DFT results

compound & symmetry & case & theory & relative change in volume ΔV/V$_{0}$ [%] \\
\hline
ordered SnZnTe$_{0.5}$S$_{0.5}$Se & P3m1 & at 4 GPa & r2SCAN+rVV10 & -10.10 \\